| crystal | space group | system | theory | remark | vacancy trapping energy of interstitial bromine neglecting zero-point energy (positive when trapping is favorable) [eV] | energy released when the vacancy captures an interstitial Br atom (positive if exothermic, with r²SCAN zero-point correction) [eV] |
|---|---|---|---|---|---|---|
| Al3Sc | Pm-3m | Br trapped at a vacancy of Sc, Br next to 12 Al | RPBE on rescaled r²SCAN geometries | not checked against measurements | 2.39 | 2.39 |